compound	space group	case	functional	remark	distance from the Cr atom to its nearest neighbour, O (charge +2) [Å]
ferroelectric NbLiO3	No. 161	Cr at an interstitial site	hybrid DFT (HSE06)	this charge state isn't settled	1.96